{"formula": "MoWPt2 intermetallic", "sg": "No. 12", "xc": "AM05", "remark": "doubtful: it includes the strain energy of another functional's geometry", "enthalpy of mixing ΔH_mix from the Pmma end members MoPt and WPt [meV per atom]": -3.559}
{"formula": "hafnium vanadium nitride (Hf4VN4)", "sg": "No. 87", "xc": "r²SCAN", "unit cell dimension a [Å]": 6.941, "cell parameter along the c axis [Å]": 4.534, "ρ [g/cc]": 12.48, "average distance from each atom to its closest neighbor [Å]": 2.172, "shortest interatomic contact [Å]": 2.170}
{"formula": "BiSb3S2Te4", "sg": "No. 6", "case": "freestanding sheet, 1 layer", "xc": "rev-vdW-DF2", "E_form [eV/atom]": -0.14}
{"formula": "gallium sulfide (GaS)", "sg": "No. 166", "case": "Co(Ga) center, 1 in 14", "xc": "HSE06+D3(BJ)", "ΔE_sub [eV]": 0.91}
{"formula": "Ga2GeSe", "sg": "No. 122", "case": "(110) slab, 8.1 Å film", "xc": "HISS", "computed minimum direct energy gap [eV]": 1.854}
{"formula": "rubidium sodium lithium telluride (Rb2NaLiTe2)", "sg": "No. 115", "xc": "r²SCAN", "unit cell dimension a [Å]": 5.096, "cell parameter along the c axis [Å]": 8.149}
{"formula": "VSe", "sg": "Cmcm", "xc": "PBEsol+DMFT", "largest local d moment surviving at long times in the paramagnet [μB]": 2.896, "maximum equal-time d-shell moment [μB]": 3.046}
{"formula": "AgIn5", "case": "(010) film, about 13 Å thick", "xc": "HSE", "computed band-gap energy [eV]": 0.00}
{"formula": "V2Ni3 intermetallic", "sg": "No. 63", "xc": "r²SCAN", "DOS within ~0.2 eV of E_F [states/eV per atom]": 0.827, "spin polarization P close to the Fermi level [%]": 6.16, "maximum site-projected spin moment [μB]": 0.735}
{"formula": "PtRbO6I", "sg": "No. 149", "case": "(11-20) slab, 7.8 Å film", "xc": "TM", "computed band-gap energy [eV]": 1.02}
{"formula": "Zn2SiO4-V", "sg": "No. 74", "case": "Ag(Zn) center (site 2 of 3), 1 in 8", "xc": "r²SCAN", "ΔE_sub [eV]": 3.88}
{"formula": "barium arsenide (Ba4As)", "sg": "No. 87", "case": "K(Ba) center, 1 in 20", "xc": "HISS", "DOS within ~0.4 eV of E_F [states/eV per atom]": 0.725}
{"formula": "calcium titanium oxide (Ca2Ti3O8)", "sg": "No. 12", "case": "Sc(Ca) center, 1 in 8", "xc": "vdW-DF-C09", "remark": "doubtful", "M_tot per cell [μB]": 0.069, "maximum site-projected spin moment [μB]": 0.006}
{"formula": "Zr4ZnIn intermetallic", "sg": "No. 12", "case": "(100) slab, 14.6 Å film", "xc": "vdW-DF-C09", "DOS within ~0.2 eV of E_F [states/eV per atom]": 1.161}
{"formula": "platinum gallium silicide (Pt6Ga8Si)", "sg": "No. 148", "xc": "PET-MAD-S 1.6 (machine-learned potential)", "wavenumber of the lowest-lying optical phonon at the Brillouin zone centre (negative if imaginary) [cm-1]": 58.15}
{"formula": "WGe2", "sg": "I4/mmm", "case": "Pt substituting for W, 1 in 9", "xc": "BLYP", "remark": "doubtful: it includes the strain energy of another functional's geometry", "ΔE_sub [eV]": 0.34}
{"formula": "NiCuAl2", "sg": "R3m", "xc": "GGA-PBEsol", "DOS within ~0.2 eV of E_F [states/eV per atom]": 0.453, "avg. Fermi velocity v_F [10⁵ m/s]": 5.223, "Voigt–Reuss–Hill shear modulus [GPa]": 54.01, "Hill-averaged Young's modulus [GPa]": 141.7, "C11 [GPa]": 181.5, "C12 [GPa]": 96.66}
{"formula": "SrCu3 intermetallic", "sg": "No. 166", "xc": "BEEF-vdW", "DOS within ~0.4 eV of E_F [states/eV per atom]": 0.385}
{"formula": "Pt8Ni intermetallic", "sg": "No. 139", "xc": "PET-OMat-S (machine-learned potential)", "Voigt–Reuss–Hill shear modulus [GPa]": 53.53, "Hill-averaged Young's modulus [GPa]": 148.9, "C11 [GPa]": 313.3, "C12 [GPa]": 164.1, "C13 [GPa]": 206.0, "C33 [GPa]": 267.5}
{"formula": "CaAu5 intermetallic", "sg": "No. 191", "case": "Pd(Au) center (8-fold site), 1 in 30", "xc": "HSE", "remark": "doubtful: it includes the strain energy of another functional's geometry", "ΔE_sub [eV]": -0.63}
{"formula": "barium oxide (BaO)", "sg": "No. 194", "case": "(10-10) slab, 15.6 Å film", "xc": "vdW-DF2", "IP [eV]": 3.28, "observed": "BaO (Fm-3m): ionisation energy = 5 eV (photoemission threshold)"}
{"formula": "Au4Ni4PdAgSr2", "sg": "No. 5", "xc": "r²SCAN", "remark": "doubtful: the average over energy may be far from the value at the Fermi level itself, and can even change the other way", "DOS within ~0.4 eV of E_F [states/eV per atom]": 0.911}
{"formula": "TiTaNbRu3", "sg": "P4mm", "xc": "r²SCAN", "unit cell dimension a [Å]": 3.068, "cell parameter along the c axis [Å]": 9.788}
{"formula": "NbK3O2S2", "sg": "No. 42", "case": "(110) slab, 17.2 Å film", "xc": "r²SCAN", "E_surf [J m-2]": 0.30}